Computed values

## ZrCuP in I4/mmm, #139
r2SCAN results
mean imaginary part of the interband dielectric function from 800 to 2500 nm: 21

## CaNi6Si4 in P-6m2
r2SCAN results
mean imaginary part of the interband dielectric function from 800 to 2500 nm: 38